Computed values

Task: estimate the r2SCAN+rVV10 result for trigonal AuSbTe [#156].
Answer: E_f -0.08 eV per atom

Q: What does r2SCAN meta-GGA give for monoclinic Hf₂Zr₃AlSi₂N [#15]?
A: The E_f is -1.00 eV per atom.

Q: What does r2SCAN+rVV10 give for monoclinic BAsSe₃ [#12]?
A: The E_f is -0.05 eV per atom.

Task: estimate the r2SCAN meta-GGA result for tetragonal HgAs₂ [#96].
Answer: E_f 0.00 eV per atom